First-principles data

At the r2SCAN level, HgZn6S6Se (R3m) shows an average volume per atom of 20.8 Å³/atom.

At the r2SCAN+rVV10 level, HgCdZnSe2Te (Cm) shows an average volume per atom of 28.3 Å³/atom.

According to r2SCAN+D3(BJ), Hf4Ta4Se3S (I4mm) has an average volume per atom of 19.2 Å³/atom.

According to r2SCAN, Ag2BC2 (I4/mmm) has an average volume per atom of 12.7 Å³/atom.

At the MACE-MPA-0 (machine-learned potential) level, InNi3 (Pm-3m) (uniaxial strain ε = -2.4% along [001]) shows an average volume per atom of 13.0 Å³/atom.

At the r2SCAN level, Rh2CuIn3 (Cmmm) shows an average volume per atom of 16.5 Å³/atom.

At the HISS level, TiW2RuN2 (Imm2) shows an average volume per atom of 11.5 Å³/atom.

At the PBEsol level, Nb3Ta4 (P6/mmm) shows an average volume per atom of 18.0 Å³/atom.

According to SevenNet-l3i5 (machine-learned potential), YAgTe2 (Pmm2) has an average volume per atom of 29.0 Å³/atom.

According to r2SCAN+SOC, ZrTi2AlB (P4/mmm) has an average volume per atom of 16.9 Å³/atom.

At the LDA level, CaAg2In (P4/mmm) shows an average volume per atom of 20.5 Å³/atom.

According to HSE06, ordered Hg0.25Mg0.75S0.75Se0.25 (R3m) has an average volume per atom of 24.4 Å³/atom.